Simulation summary

crystal & symmetry & functional & remark & CBM effective mass [mₑ] \\
\hline
KLi2P & R-3m & DFT-PBEsol & - & 0.23 \\
Ca2SnSeS2 & C2 & DFT-r2SCAN & doubtful & 0.18 \\
LiSnNO & R3m & DFT-PBEsol & - & 0.17 \\
Al3As2Sb & Imm2 & DFT-HSE06 & - & 0.32 \\
LiInSSe & I212121 & optB88-vdW & - & 0.25 \\
SnGeS2 & Pm & rVV10 & doubtful: the gap is so narrow that the bands may be inverted & 0.25 \\
Te2P2Se & R-3m & MGGAC & - & 0.22 \\
Zn6SSe4Te & P3m1 & mTASK & - & 0.19 \\